Calculated properties

r2SCAN on r2SCAN+rVV10 geometries run on adsorbate-free Co (0001) facet, surface Co atom (bonded to 9 Co, and to 2 C of the adsorbate; 0.3 Å above the adsorbate-free surface's top heavy atom) beside intact adsorbed CoCp(CO)2, adsorbate coverage of 1.19 per nm² finished: Bader charge of Co (ground state) = 0.20 e, Bader charge of Co (with the core hole, counting its charge) = 0.09 e, local spin moment of Co (ground state) = 1.47 μB, local spin moment of Co (with the core hole) = 0.24 μB